Formula	System	Functional	Remark	Bond angle C-H-Be [degrees]
cubic diamond (C)	beryllium-hydrogen pair (Be_{C}–H_{i}), charge 0, Cs symmetry, atom: the defect's H, with 1 C and 1 Be as neighbours	r2SCAN meta-GGA	may depend on the cell's size and k-points	107